Simulation summary

TaMo$_3$Se$_8$ (space group P$\bar{6}$m2), bismuth-for-selenium substitution (site 3 of 4), 12.5% Bi by r2SCAN → N(E) within ~0.4 eV of E$_F$ 0.332 states/eV per atom
TiMoS$_2$Te$_2$ (space group P$\bar{6}$m2), neutral sulfur vacancy defect, 24-atom cell by r²SCAN+D3(BJ) → N(E) within ~0.4 eV of E$_F$ 0.433 states/eV per atom, net magnetic moment of the simulation cell (spin only) 0.003 μB, largest atomic spin magnetic moment 0.000 μB
MgPtPdAg (space group Pmmm), neutral palladium on the platinum site, 32-atom cell by HSE06 → N(E) within ~0.4 eV of E$_F$ 0.272 states/eV per atom
NiAs-type SnCu (space group P6$_3$/mmc), platinum-for-copper substitution, 1 in 16 by HSE06 → N(E) within ~0.4 eV of E$_F$ 0.268 states/eV per atom